crystal  symmetry  case  functional  remark  isotropic ⁶⁹Ga hyperfine coupling a [MHz]  axial ⁶⁹Ga hyperfine coupling b (A∥ = a + 2b) [MHz]
wurtzite GaN  P63mc  complex of Fe on the Ga site and interstitial N, charge -1, spin 3/2, about Cs symmetry, nucleus: Ga with 4 N at 1.89 to 1.96 Å, 3.19 Å from the atom with the most spin, mean of 2 alike  DD-PBE0 on HSE06 geometries  the isotropic part lacks core polarization  9.41  -0.53